Calculated properties

Formula	Method	Sc–Cl interatomic distance for the bond that reacts in the first reactant [Å]	Mayer bond order of the reacting Sc-Cl bond in the first reactant	Hirshfeld charge of Sc in the first reactant [e]	Reacting Si-F bond distance in reactant 2 [Å]	Mayer bond order of the second reactant's reacting silicon–fluorine bond	Silicon partial charge in reactant 2 (Hirshfeld scheme) [e]
ligand redistribution ScCl3(g) + SiF4(g) → ScCl2F(g) + SiClF3(g)	ωB97X-D3(BJ)	2.27	1.09	0.70	1.57	1.20	0.69